Simulation summary

1. rhombohedral ordered Hg₀.₅Zn₀.₅Se (R3m), (11-20) facet, thickness t = 4.1 Å: r2SCAN meta-GGA electron affinity 3.89 eV
2. trigonal AlGaAsSb (P3m1): DFT-LDA lowest optical phonon at the zone centre (negative if imaginary) 49.29 cm⁻¹